Simulation summary

According to rVV10, Se4 Ta1 Te2 Zr2 (C2/m, #12) has a ρ_calc of 6.376 g/cc, a nearest-neighbor distance averaged over all atoms of 2.713 Å, a lattice parameter along the a axis of 14.42 Å, a b lattice parameter of 3.776 Å, a lattice constant c of 9.447 Å and a β (conventional cell) of 108.9 deg.
At the r2SCAN meta-GGA level, lithium hexafluorostannate (P3̄1m, #162) shows a ρ_calc of 4.282 g/cc, a nearest-neighbor distance averaged over all atoms of 1.985 Å, a lattice parameter along the a axis of 4.924 Å, a lattice constant c of 4.554 Å and an average of the 6 shortest interatomic distances from the Sn site of 1.981 Å. In experiments on it, a = 4.95, c = 4.56 Å (α, Li2ZrF6 type, low-temperature phase).
According to r2SCAN meta-GGA, Mg4CdO5 (I4/m) has a ρ_calc of 4.735 g/cc, a nearest-neighbor distance averaged over all atoms of 2.067 Å, a lattice parameter along the a axis of 6.840 Å, a lattice constant c of 4.342 Å and an average of the 6 shortest interatomic distances from the Cd site of 2.261 Å.
At the r2SCAN meta-GGA level, TiZnSb (P4/nmm) shows a ρ_calc of 6.737 g/cc, a nearest-neighbor distance averaged over all atoms of 2.734 Å, a lattice parameter along the a axis of 3.810 Å, a lattice constant c of 7.982 Å and an average of the 8 shortest interatomic distances from the Zn site of 2.815 Å.